SevenNet-l3i5 (machine-learned potential) run on rutile VO2(100) surface in P4_2/mnm, no. 136, 11.4-Å-thick slab finished: surface energy = 0.93 J/m2